reaction Mo(N(CH3)2)4* → Mo(CH3NCH2)(N(CH3)2)3* + H* on Mo(110) precovered with 4.6 NH per nm², slab cell with a surface area of 1.75 nm² | harmonic transition-state theory on r2SCAN+rVV10//rev-vdW-DF2 (remark: the same calculation in rev-vdW-DF2 missed its lab check on clean surfaces' barriers; may be too fast, as any rise to the separated fragments isn't counted) | log10 of the forward rate constant in s⁻¹ at 200 °C 9.5 | log10 of the forward rate constant in s⁻¹ at 300 °C 10.1 | log10 of the forward rate constant in s⁻¹ at 400 °C 10.6 | log10 of the reactive uptake coefficient at 300 °C, excluding site blocking by the layer 0.0
CH3CO* → CH3* + CO* on Rh(211) | harmonic transition-state theory on r2SCAN+rVV10//rev-vdW-DF2 (remark: the same calculation in rev-vdW-DF2 missed its lab check on barriers; the slab's lower magnetic state isn't used) | log10 of the forward rate constant in s⁻¹ at 200 °C 4.9 | log10 of the forward rate constant in s⁻¹ at 300 °C 6.3 | log10 of the forward rate constant in s⁻¹ at 400 °C 7.3 | log10 of the reverse reaction rate per site in s⁻¹ at unit coverages and 300 °C -1.0
H atom transfer from adsorbed CH3CH(CH3)NCH2 to the Si-terminated CoSi2(111) surface, leaving CH3CH(CH3)NCH* | harmonic transition-state theory on optB88-vdW//rev-vdW-DF2 (remark: the same calculation in rev-vdW-DF2 missed its lab check on barriers) | log10 of the forward rate constant in s⁻¹ at 200 °C 7.5 | log10 of the forward rate constant in s⁻¹ at 300 °C 8.6 | log10 of the forward rate constant in s⁻¹ at 400 °C 9.3 | log10 of the reverse reaction rate per site in s⁻¹ at unit coverages and 300 °C 5.8 | log10 of the fraction of gas-phase collisions with the surface that lead to reaction at 300 °C 0.0
CCCC* dissociation into CCC* and C* on Ir(211) | harmonic transition-state theory on RPBE//rev-vdW-DF2 | log10 of the forward rate constant in s⁻¹ at 200 °C 0.5 | log10 of the forward rate constant in s⁻¹ at 300 °C 2.7 | log10 of the forward rate constant in s⁻¹ at 400 °C 4.2 | log10 of the reverse reaction rate per site in s⁻¹ at unit coverages and 300 °C 0.2
reaction Mo((CH3)3CN)2(N(CH3)2)(NH)* → Mo((CH3)3CN)2(N(CH3)2)N* + H* on Mo/N-terminated β-Mo2N(001) | harmonic transition-state theory on rev-vdW-DF2 (remark: this method missed its lab check on barriers; the program warned about an electronic state) | log10 of the forward rate constant in s⁻¹ at 200 °C 1.5 | log10 of the forward rate constant in s⁻¹ at 300 °C 3.5 | log10 of the forward rate constant in s⁻¹ at 400 °C 5.0 | log10 of the reverse reaction rate per site in s⁻¹ at unit coverages and 300 °C 3.2
reaction Ru(acac)3* → Ru(acac)2* + acac* on Ru/Si-terminated CsCl-type RuSi(110), acac: acetylacetonate | harmonic transition-state theory on RPBE//rev-vdW-DF2 (remark: DFT didn't follow the whole path; the reactant is unbound in this method, so this means little) | log10 of the forward rate constant in s⁻¹ at 200 °C 8.7 | log10 of the forward rate constant in s⁻¹ at 300 °C 9.6 | log10 of the forward rate constant in s⁻¹ at 400 °C 10.2
elementary step cyclo[CH(SiI3)CHCHCHCH]* ⟶ cyclo[CH(SiI2)CHCHCHCH]* + I* on the Si-terminated (111) facet of TiSi2 in the C54 structure | harmonic transition-state theory on rev-vdW-DF2 (remark: this method missed its lab check on barriers; the barrier may be too low, as DFT didn't follow the whole path) | log10 of the forward rate constant in s⁻¹ at 200 °C 7.4 | log10 of the forward rate constant in s⁻¹ at 300 °C 8.6 | log10 of the forward rate constant in s⁻¹ at 400 °C 9.5 | log10 of the reverse reaction rate per site in s⁻¹ at unit coverages and 300 °C -2.2 | log10 of the fraction of gas-phase collisions with the surface that lead to reaction at 300 °C -3.0
reaction Ru(chd)(CO)3* + O* → Ru(CO)3* + cyclo[CH(O)CH2CH2CHCHCH]* on Ru(0001) precovered with 7.5 O per nm², 1.59 nm² cell, chd: 1,3-cyclohexadiene | harmonic transition-state theory on r2SCAN+rVV10//rev-vdW-DF2 (remark: the same calculation in rev-vdW-DF2 missed its lab check on clean surfaces' barriers; the barrier may be too high, as the path starts above the reactants' lowest state; only an estimate, as no saddle converged; may be too fast, as any rise to the separated fragments isn't counted) | log10 of the forward rate constant in site⁻¹ s⁻¹ at 200 °C and unit coverages -23.9 | log10 of the forward rate constant in site⁻¹ s⁻¹ at 300 °C and unit coverages -17.0 | log10 of the forward rate constant in site⁻¹ s⁻¹ at 400 °C and unit coverages -12.1
H atom transfer from adsorbed CH3CH2CH2 to the Al-terminated RuAl(100) surface, leaving CH3CH2CH* | harmonic transition-state theory on RPBE//rev-vdW-DF2 | log10 of the forward rate constant in s⁻¹ at 200 °C -7.1 | log10 of the forward rate constant in s⁻¹ at 300 °C -3.6 | log10 of the forward rate constant in s⁻¹ at 400 °C -1.1 | log10 of the reverse reaction rate per site in s⁻¹ at unit coverages and 300 °C 3.3
surface reaction CH3N(C)CH2CH(CH2)O_ads → CH3N(C)CH2CHCH2_ads + O_ads on single-crystal Ni(111) | harmonic transition-state theory on r2SCAN+rVV10//rev-vdW-DF2 (remark: the same calculation in rev-vdW-DF2 missed its lab check on barriers) | log10 of the forward rate constant in s⁻¹ at 200 °C 7.8 | log10 of the forward rate constant in s⁻¹ at 300 °C 8.8 | log10 of the forward rate constant in s⁻¹ at 400 °C 9.5 | log10 of the reverse reaction rate per site in s⁻¹ at unit coverages and 300 °C 2.6
the reaction Al(acac)(CH3)* → Al(acac)* + CH3* on Al/Ni-terminated NiAl(110), acac: acetylacetonate | harmonic transition-state theory on r2SCAN+rVV10//rev-vdW-DF2 (remark: the same calculation in rev-vdW-DF2 missed its lab check on barriers) | log10 of the forward rate constant in s⁻¹ at 200 °C 3.0 | log10 of the forward rate constant in s⁻¹ at 300 °C 4.6 | log10 of the forward rate constant in s⁻¹ at 400 °C 5.7 | log10 of the reverse reaction rate per site in s⁻¹ at unit coverages and 300 °C 8.7
the reaction CH4* → CH3* + H* on Al/Sc-terminated Al3Sc(111) | harmonic transition-state theory on r2SCAN+rVV10//rev-vdW-DF2 (remark: the same calculation in rev-vdW-DF2 missed its lab check on barriers) | log10 of the forward rate constant in s⁻¹ at 200 °C -1.9 | log10 of the forward rate constant in s⁻¹ at 300 °C 0.4 | log10 of the forward rate constant in s⁻¹ at 400 °C 2.1 | log10 of the reverse reaction rate per site in s⁻¹ at unit coverages and 300 °C 1.5 | log10 of the fraction of gas-phase collisions with the surface that lead to reaction at 300 °C -11.1
reaction Cu(hfac)* → Cu(CF3C(O)CC(CF3)O)* + H* on Al-terminated θ-CuAl2(001), hfac: hexafluoroacetylacetonate | harmonic transition-state theory on optB88-vdW//rev-vdW-DF2 (remark: the same calculation in rev-vdW-DF2 missed its lab check on barriers; the barrier may be too low, as DFT didn't follow the whole path) | log10 of the forward rate constant in s⁻¹ at 200 °C -8.0 | log10 of the forward rate constant in s⁻¹ at 300 °C -4.1 | log10 of the forward rate constant in s⁻¹ at 400 °C -1.5 | log10 of the reverse reaction rate per site in s⁻¹ at unit coverages and 300 °C 2.4
the reaction CCHCHO* → CCHCO* + H* on Cu(111) | harmonic transition-state theory on optB88-vdW//rev-vdW-DF2 (remark: the same calculation in rev-vdW-DF2 missed its lab check on barriers) | log10 of the forward rate constant in s⁻¹ at 200 °C 1.7 | log10 of the forward rate constant in s⁻¹ at 300 °C 3.7 | log10 of the forward rate constant in s⁻¹ at 400 °C 5.1 | log10 of the reverse reaction rate per site in s⁻¹ at unit coverages and 300 °C 9.2
reaction Al(Me-amd)* → Al* + Me-amd* on Al/Rh-terminated RhAl(110), Me-amd: N,N'-dimethylacetamidinate | harmonic transition-state theory on RPBE//rev-vdW-DF2 (remark: DFT didn't follow the whole path) | log10 of the forward rate constant in s⁻¹ at 200 °C -11.5 | log10 of the forward rate constant in s⁻¹ at 300 °C -7.7 | log10 of the forward rate constant in s⁻¹ at 400 °C -5.0 | log10 of the reverse reaction rate per site in s⁻¹ at unit coverages and 300 °C 8.8
the reaction cyclo[C(CH2CH3)(SiCl3)CHCHCHCH]* → (EtCp)* + SiCl3* on Si-terminated IrSi(011) (axes b < a < c) | harmonic transition-state theory on r2SCAN+rVV10//rev-vdW-DF2 (remark: the same calculation in rev-vdW-DF2 missed its lab check on barriers; only an estimate, as no saddle converged) | log10 of the forward rate constant in s⁻¹ at 200 °C -8.0 | log10 of the forward rate constant in s⁻¹ at 300 °C -4.0 | log10 of the forward rate constant in s⁻¹ at 400 °C -1.1 | log10 of the reverse reaction rate per site in s⁻¹ at unit coverages and 300 °C -14.5 | log10 of the fraction of gas-phase collisions with the surface that lead to reaction at 300 °C -4.7
the reaction C2H2* → 2 CH* on Co(0001) | harmonic transition-state theory on optB88-vdW//rev-vdW-DF2 (remark: the same calculation in rev-vdW-DF2 missed its lab check on barriers) | log10 of the forward rate constant in s⁻¹ at 200 °C 0.8 | log10 of the forward rate constant in s⁻¹ at 300 °C 3.0 | log10 of the forward rate constant in s⁻¹ at 400 °C 4.5 | log10 of the reverse reaction rate per site in s⁻¹ at unit coverages and 300 °C 6.1 | log10 of the fraction of gas-phase collisions with the surface that lead to reaction at 300 °C 0.0
the reaction Ta(NH)Br4* → TaNBr4* + H* on N-terminated ε-TaN(10-11) | harmonic transition-state theory on RPBE//rev-vdW-DF2 | log10 of the forward rate constant in s⁻¹ at 200 °C 4.2 | log10 of the forward rate constant in s⁻¹ at 300 °C 5.8 | log10 of the forward rate constant in s⁻¹ at 400 °C 6.9 | log10 of the reverse reaction rate per site in s⁻¹ at unit coverages and 300 °C -2.9
dissociation of adsorbed SiHCl2 into adsorbed SiHCl and Cl on the Ni/Si-terminated NiSi(111) surface | harmonic transition-state theory on rev-vdW-DF2 (remark: this method missed its lab check on barriers) | log10 of the forward rate constant in s⁻¹ at 200 °C 9.9 | log10 of the forward rate constant in s⁻¹ at 300 °C 10.4 | log10 of the forward rate constant in s⁻¹ at 400 °C 10.8 | log10 of the reverse reaction rate per site in s⁻¹ at unit coverages and 300 °C 5.5
H atom transfer from adsorbed CH3NH to the Al-terminated Al3Ti(110) surface, leaving CH3N* | harmonic transition-state theory on RPBE//rev-vdW-DF2 | log10 of the forward rate constant in s⁻¹ at 200 °C 3.3 | log10 of the forward rate constant in s⁻¹ at 300 °C 5.0 | log10 of the forward rate constant in s⁻¹ at 400 °C 6.2 | log10 of the reverse reaction rate per site in s⁻¹ at unit coverages and 300 °C 5.7
surface reaction W(C2H5)F_ads → W(C2H5)_ads + F_ads on single-crystal W(110) | harmonic transition-state theory on optB88-vdW//rev-vdW-DF2 (remark: the same calculation in rev-vdW-DF2 missed its lab check on barriers) | log10 of the forward rate constant in s⁻¹ at 200 °C 1.2 | log10 of the forward rate constant in s⁻¹ at 300 °C 3.2 | log10 of the forward rate constant in s⁻¹ at 400 °C 4.6 | log10 of the reverse reaction rate per site in s⁻¹ at unit coverages and 300 °C 10.7
reaction cyclo[CH(CH2CH3)CH2CH2CH2CH2]* → cyclo[C(CH2CH3)CH2CH2CH2CH2]* + H* on Si-terminated NiSi2(111) | harmonic transition-state theory on RPBE//rev-vdW-DF2 (remark: the reactant is unbound in this method, so this means little) | log10 of the forward rate constant in s⁻¹ at 200 °C -7.1 | log10 of the forward rate constant in s⁻¹ at 300 °C -3.7 | log10 of the forward rate constant in s⁻¹ at 400 °C -1.4
Cl atom transfer from adsorbed SiBrCl to the Si-terminated TaSi2(10-12) surface, leaving SiBr* | harmonic transition-state theory on RPBE//rev-vdW-DF2 (remark: the saddle is mainly another motion than the bond's breaking) | log10 of the forward rate constant in s⁻¹ at 200 °C 9.2 | log10 of the forward rate constant in s⁻¹ at 300 °C 9.7 | log10 of the forward rate constant in s⁻¹ at 400 °C 10.1 | log10 of the reverse reaction rate per site in s⁻¹ at unit coverages and 300 °C 5.2
surface reaction MoBr(ads) → Mo(ads) + Br(ads) on Si-terminated t-MoSi2(112), t = tetragonal | harmonic transition-state theory on rev-vdW-DF2 (remark: this method missed its lab check on barriers) | log10 of the forward rate constant in s⁻¹ at 200 °C 2.7 | log10 of the forward rate constant in s⁻¹ at 300 °C 4.4 | log10 of the forward rate constant in s⁻¹ at 400 °C 5.6 | log10 of the reverse reaction rate per site in s⁻¹ at unit coverages and 300 °C 10.4